First-principles data

crystal & space group & case & functional & remark & result \\
\hline
Co & P63/mmc & open step along [1-100] on the (0001) surface, unreconstructed, one layer high & r²SCAN+rVV10 on rescaled PBEsol geometries & not checked against measurements; not resolved from the numerical error & prefactor A of the repulsive energy per unit length A/w² between steps a distance w apart 37 meV Å \\
WH3(O)Cl···AlH2Cl product complex formed by gas-phase ligand exchange between WH2(O)Cl2 and AlH3 & - & in the singlet electronic state & PW6B95-D3(BJ)//ωB97X-D3(BJ) (ωB97X-V for some structures) & not checked against measurements & enthalpy change from the free reactants at 298 K -174.1 kJ mol⁻¹ \\